Formula; Symmetry; System; Functional; Magnetic moment [μ_B/atom]
tetragonal Pt2GdSi2(1 0 0) slab; P4/nmm; 8.3 Å film; PBEsol; 1.40
MnCoGa; I4mm; (100) surface, 4.4 Å film; PBEsol; 1.53